DFT results

When substitutional Re on the Al site in corundum (Al2O3) (charge +1, spin 3/2, about C3 symmetry, nucleus: O with 3 Al at 1.86 to 2.01 Å and 1 Re at 1.98 Å, 1.98 Å from the atom with the most spin, mean of 3 alike) is calculated with HSE06, the isotropic hyperfine parameter a for ¹⁷O is -1.72 MHz, the ¹⁷O anisotropic hfi parameter (A∥ − a)/2 is 3.29 MHz, the spin density integrated over the atom's Voronoi cell is 0.129 electrons, the spin-up minus spin-down s occupation in the atom's PAW sphere is 0.001 electrons and the net p-electron spin within the atom's projector augmented-wave sphere is 0.058 electrons. We ran r2SCAN+rVV10 on a C atom (bonded to 2 C and O) of intact adsorbed hexafluoroacetylacetone (enol) on bare Ge(100), with buckled dimers (p(2×2)) (coverage 0.78 per nm²) and found that its shortest C–C bond length is 1.34 Å, its largest bonded C–C distance is 1.51 Å, its carbon–oxygen bond length is 1.35 Å and its height above the topmost non-hydrogen atom of the adsorbate-free surface is 1.9 Å. We ran HSE06 on r2SCAN geometries on an O atom (bonded to 2 Ga and 1 Zn; 3.23 Å from the defect) at an O vacancy (charge +2; the missing O was bonded to 3 Ga; nearest metals Ga at 1.9 Å, Ga at 2.8 Å, Ga at 2.9 Å, Ga at 3.1 Å and Ga at 3.6 Å) in amorphous Ga-Zn-O with Ga:Zn = 5:1 (remark: such values missed their lab check; a learned potential made the glass; includes a lasting rearrangement of the glass) and found that its ¹⁷O quadrupolar coupling constant C_Q is 6.39 MHz. When SiMe3(NMe2) adsorbed on bare WC(0001), ending in W (coverage 1.14 per nm², reacted: split into SiC4H12N (on W), CH2 (on W) and H (on W), 1 Si-C and 1 C-H bonds opened) is calculated with r2SCAN+rVV10 (remark: this method missed its lab check; other products may be lower), the reaction energy for chemisorption from the gas, with reaction at the surface (negative = exothermic) is -3.79 eV. We ran TASK on r2SCAN+rVV10 geometries on a short-circuited Mo(110)/wurtzite Al0.67Sc0.33N(0001)/Mo(110) capacitor (8 cation planes thick, ordered alloy with zigzag chains of the rarer cation, bcc Mo strained to fit the film, abrupt single-domain model, with 1/3 N removed and 1/3 O added for each outermost cation at its top interface) (remark: not checked against measurements; such voltages were far off in lab checks, mostly with the wrong sign) and found that its built-in voltage (ΦBn,top − ΦBn,bottom)/q at D = 0 is -0.29 V. We ran r2SCAN on hydrogen interstitial at the Sb-core 30-degree Shockley partial in cubic AlSb (space group No. 216) (Burgers vector 1/6⟨112⟩, line along ⟨110⟩, glide plane (111), core structure: glide set, with its core atoms paired along the line, one defect per 17.5 Å of line) (remark: not checked against measurements) and found that its +1/-1 charge-state transition energy in the bulk crystal, away from the dislocation, referenced to the bulk valence band edge is 0.48 eV. When In diffusion along the (11-22)[1-100] symmetric tilt grain boundary in hcp Ru is calculated with r2SCAN (remark: this method missed its lab check), the E_segr vs the solute in its ground-state site in bulk Ru (<0 = bound) is -0.59 eV. We ran rev-vdW-DF2 on WS2 (5 ML, layer sequence AbA BcB AbA BcB AbA) (site letters run upward through the stack, cations lowercase and anions uppercase) (remark: not checked against measurements; this method probably binds layers somewhat too strongly) and found that its layer-layer binding energy per vdW interface is 22.55 meV Å⁻². When the reaction of the OH⁻ anion with Ge(SiH3)(OH)2–SiH3 (model compound for SiGe) that cleaves the Ge–Si linkage in water (associative path, 1 extra explicit water, 1 M etchant) is calculated with ωB97M-V/SMD//B3LYP-D4 (remark: this method missed its lab check; with so few waters the barrier may be far off; ωB97M-V's barriers for Ge and SiGe are far above those from measured etch rates), the free energy of activation ΔG_act (25 °C, max. rise from reactants or any prior minimum) is 59.1 kJ mol⁻¹, the log10(k_Eyring/s⁻¹) per bond at 25 °C with 1 mol/L etchant is 2.4 and the log10 k_Eyring (second order, per bond, k in L mol⁻¹ s⁻¹, dilute limit, 25 °C) is 4.0. We ran HSE06-D3(BJ)//r2SCAN+rVV10 on the reaction Hf* + 4 F* + 2 N2H4(g) → Hf vacancy + HfF4(N2H4)2(g) at a top Hf atom (originally bonded to 6 F; already out on the surface, 6.3 Å from its lattice site) on HfO2(-111) (monoclinic, fluorinated surface, 18.3 F/nm²) (rebuilt surface, 1.31 nm² simulation cell) (remark: not checked against measurements; the surface has many rebuilt forms, and lower ones may exist; the surface is metastable, as it has a lower form) and found that its ΔE_rxn per atom removed (overall reaction) is 0.31 eV. We ran r2SCAN with a full core hole on an O atom (neighbours Ga at 1.80 Å (which has 6 O), Ga at 1.82 Å (4 O)) in amorphous In-Ga-O with In:Ga = 1:5 (no defects, quench #5, broadening = 1 eV, energy calibrated to expt. ZnO peak) (remark: not checked against measurements; a learned potential made the glass) and found that its O K-edge absorption cross section at the 1st of 3 peaks is 0.97 Mb, its absolute height of the 2nd of 3 peaks in the oxygen K-edge absorption spectrum is 0.94 Mb and its O K-edge XAS peak height (absolute cross section, 3rd of 3 peaks) is 0.46 Mb. When the Ge–Ge complex (Ge_Si–Ge_Si) in β-Si3N4 (μ_tot(q = -1) = 1 μB, μ_tot(q = -2) = 0 μB, q = -2 in a metastable atomic configuration) is calculated with r2SCAN (remark: one charge is never the lowest (negative U); from an extrapolated curve; such barriers missed their lab check, and real ones can be far lower), the classical activation energy for hole capture at charge -2, from the CC diagram is 2.49 eV. We ran HSE06 on r2SCAN geometries on nickel interstitial at the P-core 90-degree Shockley partial in cubic GaP (space group No. 216) (Burgers vector 1/6⟨112⟩, line along ⟨110⟩, glide plane (111), core structure: glide set, with the double-period reconstruction, one defect per 15.4 Å of line) (remark: the same calculation in r2SCAN missed its lab check in Si; includes the potential of a charged line, which depends on the cell) and found that its segregation energy to the dislocation with EF at VBM + 0.52 eV, sign chosen so that positive means attraction is 0.58 eV and its segregation energy to the dislocation with EF at VBM + 1.48 eV, sign chosen so that positive means attraction is 1.84 eV. We ran r2SCAN on Si on C's site next to Si on C's site in 4H-SiC (space group P63mc) (4H polytype, charge +2, Cs symmetry, local vibrational mode: the 2nd highest of 3, mostly of atoms other than the defect's Si, in a phonon gap) and found that its fraction of the mode's kinetic energy on one Si atom 2.52 Å from the defect Si atom is 0.35, its modal KE fraction (nearby Si, higher value of 2) is 0.18, its modal KE fraction (nearby Si, lower value of 2) is 0.16, its fraction of the mode's kinetic energy localized on the defect's Si atom is 0.07 and its fraction of the mode's kinetic energy on one Si atom 2.18 Å from the defect Si atom is 0.04. When an ordered monolayer of the carboxylic acid C12H25NO2 (R-COOH → RCOO* + ½ H2, R = 11-aminoundecyl) on bare Ni(111) (5.5 molecules per nm², 2 per cell) is calculated with optB88-vdW on rev-vdW-DF2 geometries (remark: not checked against measurements; noisy by about 0.05 eV), the work function Φ of the uncoated substrate is 5.39 eV. We ran BEEF-vdW on rev-vdW-DF2 geometries on an ordered monolayer of the amine C12H27N (R-NH2 → RNH2*, R = dodecyl) on bare β-Ga2O3(010) (remark: this kind of calculation missed its lab check; at one density or more, includes a rearrangement of the surface) and found that its surface density that minimises the energy per adsorbed molecule (1.46, 2.91 and 4.37 compared) is 1.46 molecules/nm². When a surface O atom (bonded to Zn, and to Ta of the adsorbate; 0.6 Å above the adsorbate-free surface's top heavy atom) beside the adsorbed product of the step O-H* + Ta(NMe2)5 → O-Ta(NMe2)4* + HNMe2 on hydroxyl-covered wurtzite-type ZnO(0001) bearing 5.6 bridge-bonded OH groups per square nanometer (θ = 0.92 nm⁻²) is calculated with HSE06 ΔSCF on r2SCAN+rVV10 geometries (remark: its lab check passed, but had no case like this; the slab has an unscreened polarization field; the slab's own field lowers the top's lines by roughly 0.2 eV against the substrate's; the product may have lower forms), the O 1s binding energy (referenced to the vacuum level of the adsorbate-free surface, calibrated to one measured line) is 532.13 eV and the O 1s core-level shift with respect to the substrate line is -0.98 eV. We ran rev-vdW-DF2 on SiH3 on dmap-precovered Ni/Si-terminated NiSi(111) (1.9 dmap/nm²) (1.54 nm² cell, dmap: 1-dimethylamino-2-propoxide) (remark: this method missed its lab check on clean surfaces; the layer has a lower arrangement that the search missed; the clean surface's cell may differ in width) and found that its change in E_ads with respect to the pristine surface (positive = less strongly bound) is 0.00 eV. When the reaction Al(CH3)2Cl* → Al(CH3)2* + Cl* on Al-terminated Al3Ta(110) precovered with 15.1 F per nm² (1.4 nm² cell) is calculated with r2SCAN+rVV10//rev-vdW-DF2 (remark: the same calculation in rev-vdW-DF2 missed its lab check on clean surfaces' barriers; the layer has a lower arrangement that the search missed; the surface itself rearranges; counts from the reactant's rearranged layer; the search may have missed a lower arrangement of the layer; may include a further rebuilding of the surface; it binds differently on the clean surface; the clean surface's value is doubtful), the transition-state energy relative to that on the clean surface, both referenced to the gas phase is -0.89 eV. When the reaction SiH3SiH2SiH2* → SiH3SiH2* + SiH2* on Sc/Si-terminated ScSi(010) (axes c < a < b) is calculated with RPBE//rev-vdW-DF2 (remark: an adsorbate has partly split), the energy barrier for the surface reaction from the adsorbed initial state is 0.65 eV. When a free-standing 0.79 nm thick (001) film of W2N (space group I41/amd) (12 atomic layers, both faces W-terminated and cut 0.14 Å above the next N layer) is calculated with PBEsol + non-self-consistent spin-orbit coupling on rescaled r2SCAN geometries, the N(EF) is 0.457 states/(eV atom). We ran all-electron r2SCAN ΔSCF on r2SCAN+rVV10 geometries on a C atom (bonded to 3 H and Cd; one of 2 alike) of gaseous dimethylcadmium (CdMe2) (one molecule in free space) (remark: its lab check passed, but lacked some of these elements) and found that its C 1s binding energy shift relative to C bonded to 4 H in gas-phase CH4 is -1.51 eV. When the Ga–Sn complex (Ga_Si–Sn_Si) in quartz (SiO2) (space group No. 154) (0 charge state, S = 1/2, symmetry close to C1) is calculated with DD-PBE0 on HSE06 geometries, the spin population summed over all Ga atoms is -0.01 electrons, the spin population summed over all O atoms is 1.02 electrons, the spin population summed over all Si atoms is 0.00 electrons and the spin population summed over all Sn atoms is -0.01 electrons. When a-SiOₓ, x = 1.5, with a single Rh interstitial (+1 charge state, average over supercells) is calculated with r2SCAN (remark: not checked against measurements; the glass is a bond-switching model; charge or spin leaves the guest in some cells; an electronic state is unsure; a lower path may be missing), the effective migration barrier over 10 Å, measured from the lowest site is 3.19 eV.